compound, space group, system, functional, remark, result
nickel monosilicide, No. 62, "freestanding (100) thin film (t = 0.51 nm), [001] transport at 300 K, 8 atomic layers, two Si-terminated surfaces with an as-cut outer Si–Ni interlayer distance of 0.87 Å", PBEsol on rescaled r²SCAN geometries, not checked against measurements, ballistic conductance per width 5.08 G₀/nm; ballistic conductance per cross-sectional area 0.771 ×10¹⁵ S/m²; ratio to the bulk's ballistic conductance per area 1.51; ratio to the bulk's conductivity (at the same constant relaxation time) 0.971
amorphous Al2O3 with 7.2 OH per nm², -, "surface O atom (bonded to H and 2 Al; donating an H bond to O; 2.5 Å below the adsorbate-free surface's top heavy atom) beside intact adsorbed TiBr4, coverage 0.90 per nm²", PBEsol ΔSCF on r²SCAN+rVV10 geometries, "its lab check passed, but had no case like this; one small patch, and a learned potential made the glass; the surface is metastable, as it has a lower form; partly dissociated, with a bond stretched by over 18%; a bond of the surface opens", "core-level O 1s binding energy (from the vacuum level of the adsorbate-free surface, calibrated to one measured line) 537.80 eV; core-level O 1s binding-energy shift (relative to the substrate's own line) 1.76 eV"